Computed values

| crystal | case | functional | remark | Al 2p3/2 core ionization energy (relative to the vacuum level of the surface with no adsorbate, calibrated using one experimental peak) [eV] |
|---|---|---|---|---|
| amorphous Al2O3 with 7.2 OH groups/nm² | surface Al atom (bonded to 3 O, and to 2 F of the adsorbate; 0.9 Å below the adsorbate-free surface's top heavy atom) beside reacted XeF2 (split into Xe (with no bond to the surface) and 2 × F (on Al)), adsorbed at an areal density of 0.90/nm² | HSE06 ΔSCF on r2SCAN+rVV10 geometries | its lab check passed, but had no case like this; one small patch, and a learned potential made the glass; the surface is metastable, as it has a lower form; its calibration, in a metal, may not carry over; other products may be lower | 80.31 |